First-principles data

1. orthorhombic LaMnSi₂ [Cmcm, #63], -2% biaxial strain in the (100) plane: LDA near-Fermi-level density of states (DOS, window half-width ≈ 0.2 eV) 0.577 states/eV per atom, spin polarisation near the Fermi level -22.89 %, maximum atom-resolved spin moment 1.552 Bohr magnetons [experiment: unstrained LaMnSi2 (TbFeSi2 type, Cmcm): ordered moment = 2.07 μB (for Mn, neutron diffraction)]
2. hexagonal WAsBr [P-6m2, #187], on the lattice of WPBr: vdW-DF near-Fermi-level density of states (DOS, window half-width ≈ 0.2 eV) 0.801 states/eV per atom